{"compound": "Ag3RuCl6", "space_group": "P6_3/m", "method": "r2SCAN+rVV10", "density [g/cm³]": 4.98, "energy above competing phases [meV/atom]": 17, "cohesive energy [eV/atom]": 3.12}